Compound & Symmetry & Theory & Shear modulus G [GPa] & Young's modulus (Y) [GPa] \\
\hline
RbTaN2Br6 & I-4m2 & r2SCAN+rVV10 & 5 & 13 \\